LAK on r2SCAN geometries gives a Ga atom (bonded to 5 O; 3.78 Å from the defect) at an O vacancy with one H 3.5 Å away (charge -1; as H on metal; the missing O was bonded to 2 Ga and 1 Zn; the metals nearest to the vacant site are Ga at 1.3 Å, Ga at 1.8 Å, Zn at 2.1 Å, Ga at 3.2 Å and Ga at 3.5 Å) in Ga-Zn-O in the amorphous phase (Ga:Zn at. ratio 2:1) (remark: such values missed their lab check; a learned potential made the glass; metals trap two of the electrons) a ⁷¹Ga quadrupole coupling C_Q (eQV_zz/h) of 16.4 MHz.

LAK on r2SCAN geometries gives a Ga atom (bonded to 4 O; 3.04 Å from the defect) at an O vacancy with one H 3.2 Å away (charge -1; as H on metal; the missing O was bonded to 3 In and 1 Ga; the metals nearest to the vacant site are Zn at 1.4 Å, In at 1.8 Å, In at 2.3 Å, Ga at 3.0 Å and Ga at 3.5 Å) in amorphous InGaZnO4 with a low mass density of 5.53 g cm⁻³ (remark: such values missed their lab check; a learned potential made the glass; metals trap two of the electrons, and in HSE06 such forms are almost never as stable as charge +1; includes a lasting rearrangement of the glass) a ⁷¹Ga quadrupole coupling C_Q (eQV_zz/h) of -7.1 MHz.

HSE06 on r2SCAN geometries predicts that a Ga atom (bonded to 4 O; to 5 O without the defect; 2.28 Å from the defect) at an O vacancy (charge +2; the missing O was bonded to 3 Ga; nearest metals Ga at 1.4 Å, Ga at 2.0 Å, Ga at 2.3 Å, Ga at 2.7 Å and Ga at 3.3 Å) in amorphous Ga2O3 (remark: such values missed their lab check; a learned potential made the glass) has a ⁷¹Ga quadrupole coupling C_Q (eQV_zz/h) of -25.3 MHz.

r2SCAN with semicore states predicts that a Ga atom (bonded to 6 O at 1.90 to 2.17 Å) in In-Ga-O in the amorphous phase (In:Ga at. ratio 1:1) (sample 5, generated by quenching, no defect introduced) (remark: such values missed their lab check; a learned potential made the glass) has a ⁷¹Ga quadrupole coupling C_Q (eQV_zz/h) of 11.8 MHz.

r2SCAN with semicore states gives a Ga atom (bonded to 4 O at 1.81 to 1.92 Å) (the highest in coupling of 6 such) in Ga-Zn-O in the amorphous phase (Ga:Zn at. ratio 1:1) (sample 3, generated by quenching, no defect introduced) (remark: such values missed their lab check; a learned potential made the glass) a ⁷¹Ga quadrupole coupling C_Q (eQV_zz/h) of 23.9 MHz.

LAK on r2SCAN geometries gives a Ga atom (bonded to 5 O at 1.88 to 2.03 Å) in In-Ga-O in the amorphous phase (In:Ga at. ratio 1:2) (sample 5, generated by quenching, no defect introduced) (remark: such values missed their lab check; a learned potential made the glass) a ⁷¹Ga quadrupole coupling C_Q (eQV_zz/h) of -14.4 MHz.

HSE06 on r2SCAN geometries predicts that a Ga atom (bonded to 5 O; 2.83 Å from the defect) at an O vacancy (charge +2; the missing O was bonded to 1 In and 2 Ga; nearest metals Ga at 2.2 Å, Ga at 2.4 Å, Ga at 2.8 Å, Ga at 2.8 Å and In at 2.9 Å) in In-Ga-O in the amorphous phase (In:Ga at. ratio 1:5) (remark: such values missed their lab check; a learned potential made the glass) has a ⁷¹Ga quadrupole coupling C_Q (eQV_zz/h) of 12.5 MHz.

r2SCAN with semicore states predicts that a Ga atom (bonded to 5 O at 1.87 to 2.08 Å) in a-InGaZnO (In:Ga:Zn = 1:2:1) (sample 7, generated by quenching, no defect introduced) (remark: such values missed their lab check; a learned potential made the glass) has a ⁷¹Ga quadrupole coupling C_Q (eQV_zz/h) of -20.8 MHz.

HSE06 on r2SCAN geometries gives a Ga atom (bonded to 4 O; 3.72 Å from the defect) at an O vacancy (charge 0; the missing O was bonded to 1 In, 2 Ga and 1 Zn; nearest metals Ga at 1.5 Å, Zn at 1.8 Å, In at 2.3 Å, Ga at 2.8 Å and Zn at 3.1 Å) in amorphous In-Ga-Zn oxide (In:Ga:Zn = 1:4:1) (remark: such values missed their lab check; a learned potential made the glass) a ⁷¹Ga quadrupole coupling C_Q (eQV_zz/h) of 5.3 MHz.

LAK on r2SCAN geometries predicts that a Ga atom (with a share of the trapped electrons; neighbours O at 1.88, 1.92 and 1.95 Å; nearest metal Ga at 2.49 Å; 4.66 Å from the defect) at interstitial H (charge -1; as a hydroxyl; nearest metals Ga at 2.4 Å, Ga at 2.5 Å, Ga at 2.6 Å, Ga at 2.6 Å and Ga at 2.9 Å) in Ga-Zn-O in the amorphous phase (Ga:Zn at. ratio 5:1) (remark: such values missed their lab check; a learned potential made the glass; metals trap two of the electrons; includes a lasting rearrangement of the glass; the sign means little, as η is near 1) has a ⁷¹Ga quadrupole coupling C_Q (eQV_zz/h) of -16.2 MHz and a quadrupole asymmetry parameter η of 0.99.

DFT-r2SCAN predicts that a Ga atom (with a share of the trapped electrons; neighbours O at 1.88, 1.91, 1.95 and 2.11 Å; nearest metal Ga at 2.49 Å; 2.09 Å from the defect) at an O vacancy holding one H (charge -1; as H on metal; the missing O was bonded to 2 In and 2 Ga; nearest metals In at 1.9 Å, Ga at 2.1 Å, In at 2.2 Å, Ga at 2.3 Å and Ga at 3.4 Å) in In-Ga-O in the amorphous phase (In:Ga at. ratio 2:1) (remark: such values missed their lab check; a learned potential made the glass; it may ionize in a larger cell; metals trap two of the electrons, and in HSE06 such forms are almost never as stable as charge +1; includes a lasting rearrangement of the glass) has a ⁷¹Ga quadrupole coupling C_Q (eQV_zz/h) of -16.3 MHz and a quadrupole asymmetry parameter η of 0.71.

LAK on r2SCAN geometries predicts that a Ga atom (bonded to 4 O; to 5 O without the defect; 3.79 Å from the defect) at an O vacancy holding one H (charge -1; as H on metal; the missing O was bonded to 1 In, 1 Ga and 2 Zn; nearest metals Zn at 1.8 Å, Zn at 1.9 Å, Ga at 2.1 Å, In at 2.4 Å and In at 3.4 Å) in a-InGaZnO (In:Ga:Zn = 2:3:1) (remark: such values missed their lab check; a learned potential made the glass; metals trap two of the electrons, and in HSE06 such forms are almost never as stable as charge +1) has a ⁷¹Ga quadrupole coupling C_Q (eQV_zz/h) of -6.1 MHz.

LAK on r2SCAN geometries predicts that a Ga atom (bonded to 5 O; to 4 O without the defect; 3.76 Å from the defect) at interstitial H (charge -1; as H on metal; nearest metals Zn at 1.7 Å, In at 1.8 Å, In at 2.6 Å, In at 3.3 Å and Ga at 3.7 Å) in amorphous In-Ga-Zn oxide (In:Ga:Zn = 3:2:1) (remark: such values missed their lab check; a learned potential made the glass; usually not the lowest form at this charge; the sign means little, as η is near 1) has a ⁷¹Ga quadrupole coupling C_Q (eQV_zz/h) of -17.8 MHz.